Simulation summary

According to SOGGA, Al substituting for Si in Pd2Si [P4/nmm] (1 in 8) has a ΔE_sub of -0.12 eV.
At the DFT-LDA level, F substituting for O (next to 2 Al and 2 Ga) in CuGa3Al2O8 [Imm2] (1 in 16) (remark: doubtful: it includes the strain energy of another functional's geometry) shows a ΔE_sub of 1.31 eV.
At the vdW-DF3-opt1 level, Au substituting for Ag in PtAgBi6 [R-3] (1 in 4) (remark: doubtful: it includes the strain energy of another functional's geometry) shows a ΔE_sub of -0.49 eV.
According to hybrid DFT (HSE06), Al-site Ag (11-fold site) in Cu-Al compound Cu2Al3 [P-3m1] (site fraction 1/18) (remark: doubtful) has a ΔE_sub of -0.27 eV.